Task: estimate the RPBE result for Y at a Σ = 13 (320)[001] symmetric tilt GB in face-centred cubic Cu (areal solute density 1/0.69 nm⁻²) (remark: the same calculation in r2SCAN missed its lab check).
Answer: min E_seg vs. substitutional solute in bulk Cu (E_seg < 0: segregation favored) -1.56 eV